First-principles data

HSE06 hybrid DFT predicts that Na2 Pb1 S4 Zn2 [No. 12] has a mean distance from the Na site to its 14 nearest neighbours of 3.514 Å.